Simulation summary

[rSCAN] Zr6NbN7 (R-3m) (remark: doubtful: it includes the strain energy of another functional's geometry): E_f = -1.86 eV per atom
[SevenNet-0+D3(BJ) (machine-learned potential)] In8TeS3Se4 (P3m1), +2% uniaxial strain along [1-100], other dimensions held: elastic strain energy = 1.605 meV/atom, tension-positive uniaxial stress = 0.969 GPa